r²SCAN predicts that Pb_Mo in Al2Mo3Ti3 in R32 (1 in 12) has a substitution energy of 0.83 eV.
r2SCAN+rVV10 gives Cu_Pd (site 4 of 4) in Pd9Ti2Y in P4/mmm (1 in 18) a substitution energy of 0.77 eV.
r²SCAN gives Si_C in SnAlNb4C2 in P-6m2 (1 in 8) a substitution energy of 2.88 eV.
GGA-PBEsol predicts that Al_Ti in hexagonal TiB2 (1 in 8) has a substitution energy of 3.57 eV.